Computed values

orthorhombic Mg3Ag3Zn2 [Immm] by DFT (PBEsol) → ΔEf -0.2 eV/atom
trigonal AgCu4Al3(11-20) surface [P3m1], 5.5 Å slab by DFT (PBEsol) → work function Φ 4.3 eV
cubic HfPtCuIn [F-43m] by TM (remark: doubtful: it includes the strain energy of another functional's geometry) → ΔEf -0.6 eV/atom
cubic VMnRuCo [F-43m] by DFT (PBEsol) → C12 191.7 GPa, C44 120.6 GPa, max. atomic spin moment ms 3.074 Bohr magnetons, Poisson's ratio (Voigt–Reuss–Hill average) 0.326, vL (polycrystal) 6.261 km/s, polycrystalline transverse sound velocity 3.179 km/s